Computed values

B3LYP-D4/C-PCM predicts that the first intermediate in the aqueous cleavage of the Si-N bond of Si(NH2)2-NH in the ring Si(NH2)2NH(SiH2NH)3 (a cluster model of silicon nitride) by HF2⁻ (3 further explicit waters, etchant at 1 mol/L, associative path; at this point: adduct) has a Si–N distance to the leaving group of 1.756 Å, a Si–F distance to the incoming group of 1.757 Å and an entering group–reaction centre–leaving group bond angle of 89 deg.
r2SCAN+rVV10 gives an SnS-type monolayer of SiS (second-lowest form kept from a search in a 2×2 cell, on the polar form's lattice, space group Pc) (remark: not checked against measurements; only roughly relaxed, and may have returned to the polar or another known form) an absolute potential difference between the vacua on its two sides of 0.17 V and a vertical centre-to-centre distance between the highest and lowest atoms of 3.09 Å.
PBEsol on HSE06 geometries predicts that an indium vacancy defect next to oxygen replacing phosphorus in zinc-blende indium phosphide (charge -1, spin 1/2, about Cs symmetry, nucleus: P with 4 In at 2.56 to 2.58 Å, 4.06 Å from the atom with the most spin, mean of 2 alike) (remark: the isotropic part lacks core polarization; in a test radical the isotropic part was over 25% off the all-electron value) has an isotropic hfcc a(³¹P) of 28.9 MHz and a ³¹P anisotropic hyperfine coupling constant b (A∥ = a + 2b) of 17.2 MHz.
RPBE//rev-vdW-DF2 gives the reaction Ti(C6H6)2(g) + 2/3 Si3H8(g) → TiSi2(s) + C6H6(g) + 3 C2H2(g) + 8/3 H2(g) (remark: this method missed its lab check, putting depositions too far uphill) an E_elec(products) − E_elec(reactants) of 4.46 eV, a Gibbs reaction energy at 200 °C, all gases at 1 bar each of 0.84 eV, a Gibbs reaction energy at 300 °C, all gases at 1 bar each of 0.16 eV and a Gibbs reaction energy at 400 °C, all gases at 1 bar each of -0.53 eV.
B2GP-PLYP-D3(BJ)//ωB97X-D3(BJ) predicts that the gas-phase dissociative ionization e⁻ + Mn(OH)(hfac) → Mn(hfac)⁺ + OH + 2 e⁻ (hfac: hexafluoroacetylacetonato) (remark: not checked against measurements) has a thermochemical threshold Eth(0 K) of 11.39 eV.
PBE0-D3(BJ)/SMD//B3LYP-D4 gives the reaction SiF3(SiF3) + H2O2 → SiF3(OSiF3) + H2O in aqueous solution (undissociated species, c = 1 mol/L, pure H2O as implicit solvent only) (remark: checked against only a few measurements) a ΔrG(25 °C) of -561.0 kJ mol⁻¹.
r2SCAN+rVV10 gives free-standing wz-ZnO(11-20) (bulk space group P6_3mc, thickness of 10 cation layers) (O → 2 Cl substitution, 1 per 29 Å² on each side) (remark: not checked against measurements) a polar displacement at the film centre normalised to bulk, projected on the bulk polarisation direction of 101 %, an absolute in-plane polar displacement of the cations with respect to the anions at mid-film of 0.632 Å and a size of the out-of-plane polar shift between the cation and anion sublattices in the middle of the film of 0.000 Å.
r2SCAN meta-GGA predicts that yttrium replacing aluminum next to carbon replacing aluminum in α-alumina in R-3c, rhombohedral (global-minimum configuration found for each charge state) (remark: the supercell may bias an open shell's anisotropy; not checked against measurements) has an algebraically smallest eigenvalue of Pij, the elastic dipole tensor, in the 0 charge state (positive if the crystal expands) of 14.0 eV, a P2 (q = 0), elastic dipole tensor eigenvalue with P1 ≤ P2 ≤ P3 (positive for expansion) of 21.3 eV and a largest principal value of the elastic dipole tensor in charge state 0 (positive for lattice expansion) of 29.5 eV.
r2SCAN on PBEsol geometries predicts that Sb randomly substituted for Si in cobalt disilicide (CoSi2) in Fm-3m, cubic (concentration 4% on the silicon sublattice, 2.9 per 100 sites overall) has a Fermi-level DOS per atom of 0.28 states/(eV atom).
RPBE//rev-vdW-DF2 gives adsorbed HF on Si-terminated TaSi2(10-12) carrying 19.6 pre-adsorbed F per nm² (in-plane cell area 1.53 nm²) (remark: the same calculation in rev-vdW-DF2 missed its lab check on clean surfaces; the surface itself rearranges; the layer rearranges into a lower form than its reference; the layer has a lower arrangement that the search missed; may include a further rebuilding of the surface) an Ead (negative = bound) of -0.07 eV.
DD-PBE0 on HSE06 geometries predicts that palladium replacing silicon in beta-silicon nitride (charge -1, spin 3/2, about Cs symmetry, nucleus: Pd with 4 N at 1.95 to 2.03 Å, part of the defect and with the most spin) (remark: transition-metal guests' couplings missed their lab check; the ground state is unsure; the orbital term is left out, and may be large) has a Pd-105 anisotropic hf coupling b (A_parallel = a_iso + 2b) of -6.47 MHz.
TASK on r2SCAN geometries gives cubic ZnS (F-43m) with Cl on 6.25% of the S sites (1.6×10²¹ cm⁻³) (periodic array of neutral dopants, at the undoped r2SCAN lattice, no spin-orbit coupling) (remark: not checked against measurements; the sampled k-points may miss some valleys) an EF relative to the CB edge of 0.941 eV.
DFT (PBEsol) predicts that Co diffusion along the Σ19 (331)[1-10] symmetric tilt grain boundary in fcc Cu (remark: the same calculation in r2SCAN missed its lab check) has a Q along [1-10] (formation + migration) of 1.37 eV, a Q along [11-6] (formation + migration) of 1.41 eV, an activation energy in the easiest direction minus the bulk value of -0.99 eV and a Qgb,min − Q_bulk + E_seg of -0.99 eV.
transition-state theory on RPBE with r2SCAN+rVV10's prefactor predicts that a single Sb adatom at a B step (with a triangular microfacet) of Au(111) (remark: the same calculation in r2SCAN+rVV10 missed its lab check on barriers; only a scale, as the barrier is under 3 kT) has a k_terrace per path for hopping (T = 250 °C) of 2.2e+11 s⁻¹ and a k_terrace per path for hopping (T = 400 °C) of 3.7e+11 s⁻¹.
optB88-vdW//rev-vdW-DF2 predicts that the reaction Si3H8* → SiH3SiHSiH3* + H* on Si-terminated tetragonal WSi2(112) precovered with 14.5 F per nm² (1.24 nm² cell) (remark: the same calculation in rev-vdW-DF2 missed its lab check on clean surfaces' barriers; the surface itself rearranges; the layer rearranges into a lower form than its reference; the layer has a lower arrangement that the search missed; counts from the reactant's rearranged layer; the top may be too high, as its layer is in a higher form than the reactant's; may include a further rebuilding of the surface) has an energy barrier for the surface reaction from the adsorbed initial state of 0.86 eV.
RPBE gives titanium aluminide (TiAl) in P4/mmm, tetragonal (L1_0 structure, uniaxial strain normal to (100), lateral lattice fixed) (remark: past the first instability in r2SCAN) a true tensile stress σ at ε = 21% of 20.7 GPa, a true tensile stress σ at ε = 24% of 21.2 GPa, a true tensile stress σ at ε = 27% of 21.3 GPa, a true tensile stress σ at ε = 30% of 21.2 GPa and a true tensile stress σ at ε = 33% of 20.8 GPa.